Calculated properties

With r2SCAN+rVV10, we obtain for a single palladium adatom supported on monolayer PtSe2 in the 1T phase a distance to the nearest Se atom (at its lowest site) of 2.52 Å, a height above the clean surface's outermost atom (at its lowest site) of 1.39 Å, a Bader charge (at its lowest site) of 0.13 e and a magnitude of its Hirshfeld spin moment (at its lowest site) of 0.00 μB. Calculations on Co adatom on monolayer WSe2, biaxial tensile strain ε = 3%, single-adatom limit with r2SCAN+rVV10 (remark: the adatom is metastable, as it's lower once it enters or rearranges the surface) yield a distance to the nearest Se atom (at its lowest site) of 2.23 Å, a height above the clean surface's outermost atom (at its lowest site) of 0.93 Å, a Bader charge (at its lowest site) of 0.35 e and a magnitude of its Hirshfeld spin moment (at its lowest site) of 1.23 μB.